Simulation summary

Within LDA, In2AlGaTe4 (P1, no. 1) is found to have a volume of 29 Å^3/atom.

Within HISS, monoclinic NiTi is found to have an electronic DOS in a window of about ±0.2 eV centered on the Fermi energy of 0.238 states/eV per atom and a Fermi velocity averaged over the Fermi surface of 4.553 10⁵ m/s.

Sn6S3Te2Se (Cm, no. 8) was studied in PET-MAD-S 1.6 (machine-learned potential), where its volume equals 29 Å^3/atom.

Within MS2, K2Cs2SSe (P4mm, no. 99) is found to have a CBM effective mass of 0.39 m_0.

Within PBEsol, PbSi4C5 (I-4, no. 82) is found to have a CBM effective mass of 0.34 m_0.

Sc4CB (P2/m) (on the lattice of Sc4CN) was studied in HISS, where its computed band-gap energy equals 0.0 eV.

TaHf2S2Se4 (P3m1, no. 156) was studied in HSE06, where its electronic DOS in a window of about ±0.2 eV centered on the Fermi energy equals 0.237 states/eV per atom.

Within PBEsol, Ca2SrZr2O7 (I4/mmm, no. 139) is found to have a computed smallest direct gap of 3.338 eV.

Within r2SCAN, TiTa2W3 (P4/mmm) is found to have a ΔHf of 0.0 eV per atom.

Within PBEsol, B2 cobalt monosilicide (-2.25% equibiaxial strain in (001), other strain components zero) is found to have a lowest optical-branch frequency at the BZ center (negative for an imaginary mode) of 310.8 cm-1.

Mg4ZnSe5 (R-3m, no. 166) was studied in r2SCAN50, where its computed band-gap energy equals 4.3 eV.

CsNbI6 (R-3m, no. 166) was studied in r2SCAN, where its CBM effective mass equals 0.59 m_0.

Mg2NiO3 (Immm, no. 71) (-1% [100] uniaxial strain) was studied in PBEsol, where its volume equals 9 Å^3/atom.

HfRuBr6 (P-31m, no. 162) was studied in rVV10, where its volume equals 29 Å^3/atom.

Ti3Pd5 (P4/mmm, no. 123) (+1.5% equibiaxial strain in (001)) was studied in MACE-MPA-0 (machine-learned potential) (remark: without LO-TO splitting), where its highest phonon wavenumber at q = 0 (without LO–TO splitting) equals 224 cm-1.

Within LDA, BaMgCdSb2 (F222, no. 22) (remark: doubtful: it includes the strain energy of another functional's geometry) is found to have a BaMg2Sb2–BaCd2Sb2 mixing energy (I4/mmm endmembers as reference) of -17.29 meV/atom.

Within PBEsol, CaMgS2 (P4/mmm, no. 123) is found to have a B0 of 68 GPa.

Within HSE06, MoAl (P4/nmm, no. 129) is found to have an electronic DOS in a window of about ±0.2 eV centered on the Fermi energy of 0.340 states/eV per atom and a Fermi velocity averaged over the Fermi surface of 6.323 10⁵ m/s.

YNiZn4 (R3m, no. 160) was studied in SevenNet-l3i5 (machine-learned potential), where its ΔHf equals -0.3 eV per atom.

MgZr3N (Pmmm, no. 47) (-3.6% [100] uniaxial strain) was studied in HSE06, where its lowest optical-branch frequency at the BZ center (negative for an imaginary mode) equals 135.9 cm-1.

Within GW (G0W0 from PBEsol), CsK4CuO2S (P4/mmm, no. 123) is found to have a computed smallest direct gap of 2.560 eV.

Within PBEsol, In2Al4P3As3 (P3m1, no. 156) (+2% equibiaxial strain in (0001)) is found to have a volume of 24 Å^3/atom.

Within r2SCAN, BeZnTe2 (Pmc21, no. 26) is found to have a mean phonon thermal conductivity κph at a temperature of 300 K of 16.46 W m-1 K-1 and a lattice thermal conductivity (κxx + κyy + κzz)/3 at 300 K with one isotope per element of 17.61 W m-1 K-1.

Within HSE06, V7Cr (I4/mmm, no. 139) (+1.5% equibiaxial strain in (001)) is found to have a lowest optical-branch frequency at the BZ center (negative for an imaginary mode) of 52.43 cm-1.